DFT results

With HSE06 ΔSCF on r2SCAN geometries, we obtain for an O atom (neighbours Ga at 1.87 Å (which has 5 O), Ga at 1.91 Å (4 O), In at 2.19 Å (5 O), In at 2.38 Å (6 O)) in InGaZnO₄ in the amorphous phase (pristine, quenched model 3) (remark: not checked against measurements; a learned potential made the glass) an O 1s XPS binding energy shift vs. the mean over O atoms in the defect-free film of 0.69 eV.